Computed values

r²SCAN run on rhombohedral Cs4La3O8Pu [R-3m, no. 166] finished: ΔHf = -2.75 eV/atom
r²SCAN run on Ag2CdPuO6 [R-3] finished: ΔHf = -1.30 eV/atom
r2SCAN+rVV10 run on orthorhombic Cs2PdPt2S4 [Fmmm, no. 69] finished: ΔHf = -0.89 eV/atom
r²SCAN run on orthorhombic Ni5RhSc6 [Cmmm, no. 65] finished: ΔHf = -0.56 eV/atom